Crystal; Symmetry; Theory; Remark; Hole eff. mass (directional harmonic avg.) [m₀]
CsMgAuTe2; Cmme, no. 67; GGA-PBEsol; doubtful; 0.601
BaGe2Br6; C2/m; optB88-vdW; doubtful; 1.384
CdHgZn4S4Se2; Cm, no. 8; LDA; doubtful; 0.219
BaAsH; P2_1/m, no. 11; rSCAN; -; 0.316